First-principles data

According to PBE0-D3(BJ)/SMD//B3LYP-D4 with no outer waters, the aqueous conversion of [Mo(OH)3(H2O)3]⁺ (distorted octahedral, triplet) to [MoO(OH)(H2O)4]⁺ (octahedral, singlet) (balanced by liquid water) (remark: not checked against measurements) has a standard-state Gibbs free energy change (25 °C) of 23.1 kJ/mol.
At the hybrid DFT (HSE06) level, PtSn4 (space group Ccce) (r2SCAN structure, axes c < a < b) shows a ρ₀λ product along a (constant mean free path approximation) of 28.0 ×10⁻¹⁶ Ω m², a ρλ along the b axis at constant λ of 25.6 ×10⁻¹⁶ Ω m², a ρ₀λ product along c (constant mean free path approximation) of 23.9 ×10⁻¹⁶ Ω m² and a resistivity times electron mean free path (same λ for all states, from the directional mean of the conductivity) of 25.7 ×10⁻¹⁶ Ω m².
According to DFT (r2SCAN), an O atom (bonded to 1 In, 1 Ga and 1 Zn; 3.72 Å from the defect) at interstitial H (charge +1; as a hydroxyl; nearest metals Ga at 2.4 Å, Ga at 2.6 Å, In at 2.7 Å, In at 2.8 Å and In at 2.8 Å) in amorphous InGaZnO4 (remark: not checked against measurements; a learned potential made the glass; without the cell's charged background, about 0.2 eV higher per unit of positive charge; with the core hole its sign may differ) has an initial-state O 1s core-level binding energy shift relative to the O average in the defect-free film of 0.01 eV and an initial-state O 1s core-level binding energy shift relative to the same atom in the defect-free structure of 0.09 eV.
According to transition-state theory on HSE06-D3(BJ)//r2SCAN+rVV10, the reaction Mo(CO)6 → Mo(CO)5* + CO on amorphous TiO2 with 4.1 OH per nm² (1.46 nm² cell, gas at 10 Pa) (remark: not checked against measurements; one patch of a glass that a learned potential made) has a log10(k_des/s⁻¹) of the gaseous product at 250 °C of 13.0.